rev-vdW-DF2 gives a 2D form of W₃Se₅S (remark: doubtful: the cell and its end members may not have kept one structure) a mixing enthalpy ΔH_mix with respect to WS₂ and WSe₂ in the same 2D structure of 0.261 meV per atom.